r2SCAN run on Mn3Ba2As4 (Ibam, No. 72) finished: density ρ = 5.55 g/cm3, energy relative to competing phases = 102 meV per atom, atomisation energy per atom = 3.69 eV per atom, DOS(EF) = 0.28 per eV per atom
PBE run on skutterudite RhSb3 finished: density ρ = 7.55 g/cm3, energy relative to competing phases = -52 meV per atom, atomisation energy per atom = 3.84 eV per atom, DOS(EF) = 0.01 per eV per atom [measured: density = 7.9 g/cm³ (skutterudite, 298 K, X-ray density)]
r2SCAN+rVV10 run on RbSb (Cmmm, No. 65), spin polarization neglected finished: density ρ = 4.33 g/cm3, atomisation energy per atom = 2.24 eV per atom, DOS(EF) = 0.594 per eV per atom [measured: RbSb (P212121): density = 4.08 g/cm³ (X-ray)]
r2SCAN run on Sn3Rh2Sc3 (P63/mcm, No. 193), spin polarization neglected finished: density ρ = 7.34 g/cm3, atomisation energy per atom = 4.71 eV per atom, DOS(EF) = 0.627 per eV per atom
r2SCAN run on CuCsF6 (R-3, No. 148) finished: density ρ = 3.94 g/cm3, energy relative to competing phases = 30 meV per atom, atomisation energy per atom = 2.88 eV per atom
r2SCAN run on Na2Br3Cl (R-3m, No. 166) finished: density ρ = 3.02 g/cm3, energy relative to competing phases = 45 meV per atom, atomisation energy per atom = 2.50 eV per atom
r2SCAN+U run on CrCuF6 (P2/c, No. 13) finished: density ρ = 4.28 g/cm3, energy relative to competing phases = 5 meV per atom
PBE run on Na2Au3In (R-3m) finished: density ρ = 9.46 g/cm3, energy relative to competing phases = -1 meV per atom, atomisation energy per atom = 2.61 eV per atom, DOS(EF) = 0.32 per eV per atom
r2SCAN run on GaV5B2 (I4/mcm, No. 140) finished: density ρ = 6.29 g/cm3, atomisation energy per atom = 5.38 eV per atom, DOS(EF) = 0.48 per eV per atom
r2SCAN+rVV10 run on Li15Gd2Cu3 (P4/mmm) finished: density ρ = 2.54 g/cm3, energy relative to competing phases = 41 meV per atom, atomisation energy per atom = 2.27 eV per atom, DOS(EF) = 0.45 per eV per atom
r2SCAN run on Al4Pt15Mn (P4/mmm, No. 123) finished: density ρ = 17.37 g/cm3, energy relative to competing phases = 17 meV per atom, atomisation energy per atom = 5.82 eV per atom, DOS(EF) = 0.73 per eV per atom
r2SCAN run on ThPdAl (P-62m) finished: density ρ = 9.46 g/cm3, atomisation energy per atom = 5.37 eV per atom, DOS(EF) = 0.447 per eV per atom
r2SCAN run on ReBaF6 (R-3, No. 148) finished: density ρ = 6.29 g/cm3, atomisation energy per atom = 4.98 eV per atom
r2SCAN+rVV10 run on CsOH·4H2O (Amm2, No. 38) finished: density ρ = 2.69 g/cm3, energy relative to competing phases = 31 meV per atom, atomisation energy per atom = 3.56 eV per atom
r2SCAN+rVV10 run on TiBi2Rb2S6 (P-31m, No. 162) finished: density ρ = 4.55 g/cm3, atomisation energy per atom = 3.80 eV per atom
r2SCAN run on AlPO4-34 (R-3, No. 148) finished: density ρ = 1.48 g/cm3, energy relative to competing phases = 22 meV per atom, atomisation energy per atom = 5.90 eV per atom [measured: AlPO4 (phase not stated): density = 2.57 g/cm³ (single crystal)]
r2SCAN run on Mn2CuZn (Fm-3m) finished: density ρ = 7.29 g/cm3, atomisation energy per atom = 3.03 eV per atom, DOS(EF) = 0.51 per eV per atom
r2SCAN run on Os2Y (Fd-3m, No. 227) finished: density ρ = 14.51 g/cm3, atomisation energy per atom = 7.07 eV per atom, DOS(EF) = 1.046 per eV per atom
r2SCAN+rVV10 run on Ba2OICl (Ima2, No. 46) finished: density ρ = 4.66 g/cm3, energy relative to competing phases = 31 meV per atom, atomisation energy per atom = 4.73 eV per atom
r2SCAN+rVV10 run on SiC2F5 (C2/m) finished: density ρ = 2.15 g/cm3, energy relative to competing phases = 48 meV per atom, atomisation energy per atom = 5.48 eV per atom, DOS(EF) = 0.00 per eV per atom
r2SCAN+rVV10 run on Nb2Na5Se8I5 (P1, No. 1) finished: density ρ = 4.31 g/cm3, energy relative to competing phases = 86 meV per atom, atomisation energy per atom = 3.38 eV per atom
r2SCAN run on LuPmO3 (Cm, No. 8) finished: density ρ = 8.62 g/cm3, energy relative to competing phases = 30 meV per atom
r2SCAN+U run on La4Ni3O12 (R-3) finished: density ρ = 7.11 g/cm3, energy relative to competing phases = 111 meV per atom
r2SCAN+rVV10 run on Pb10Pd2Cs3 (Amm2, No. 38) finished: density ρ = 6.77 g/cm3, energy relative to competing phases = 88 meV per atom, atomisation energy per atom = 3.01 eV per atom, DOS(EF) = 0.35 per eV per atom
r2SCAN run on A-site-ordered perovskite V4Cu3AgO12 finished: density ρ = 6.05 g/cm3, energy relative to competing phases = 62 meV per atom, atomisation energy per atom = 5.22 eV per atom, DOS(EF) = 0.25 per eV per atom
r2SCAN run on RbVWO6 (Cc), no spin finished: density ρ = 5.22 g/cm3, atomisation energy per atom = 5.83 eV per atom
PBE run on V5B2P (I4/mcm, No. 140) finished: density ρ = 5.86 g/cm3, energy relative to competing phases = -94 meV per atom, atomisation energy per atom = 6.22 eV per atom, DOS(EF) = 0.30 per eV per atom
r2SCAN run on MnCu3Pb4O12 (R3, No. 146) finished: density ρ = 8.78 g/cm3, energy relative to competing phases = 70 meV per atom, atomisation energy per atom = 4.05 eV per atom
r2SCAN+rVV10 run on CrNaK2F6 (Fm-3m, No. 225) finished: density ρ = 3.24 g/cm3, energy relative to competing phases = -49 meV per atom, atomisation energy per atom = 4.41 eV per atom
r2SCAN+rVV10 run on CsCa4Bi3 (P4/mmm) finished: density ρ = 4.52 g/cm3, energy relative to competing phases = 126 meV per atom, atomisation energy per atom = 3.04 eV per atom
r2SCAN run on BeCO3 (Ama2) finished: density ρ = 2.22 g/cm3, energy relative to competing phases = 14 meV per atom, atomisation energy per atom = 6.03 eV per atom
r2SCAN+U run on TaMnO2F4 (P1, No. 1) finished: density ρ = 5.10 g/cm3